| formula | space group | method | largest principal Born charge of Ti [e] |
|---|---|---|---|
| Cu₂Ti₃O₈ | C2/m, No. 12 | derived from Berry phases for the Born charges (r2SCAN+U) | 7.29 |